intermetallic Fe3PtPd2 (1 1 0) (P4/mmm, #123), 7.7 Å slab / PBEsol (remark: doubtful: it includes the strain energy of another functional's geometry) / surface energy 2.45 J/m²
NbSiC2 (11-20) (P63mc, #186), 4.8 Å slab / PBE (remark: doubtful: it includes the strain energy of another functional's geometry) / surface energy 1.63 J/m²
Sc2InAlN4 (C2/m), (010) surface, 6.4 Å film / PBE / surface energy 1.93 J/m²
yttrium silver telluride YAgTe2 (P-421m, #113), (1 0 0) surface, 13.8 Å slab / PET-OMAD-S (machine-learned potential) / surface energy 0.48 J/m²